First-principles data

Within r²SCAN, Cr2VBO6 (space group P21/c, #14) is found to have a shear elastic modulus of 114 GPa and a Young's modulus E of 290 GPa. Within r²SCAN, Rb3AsSe4 (space group Pnma) is found to have a shear elastic modulus of 8 GPa and a Young's modulus E of 20 GPa.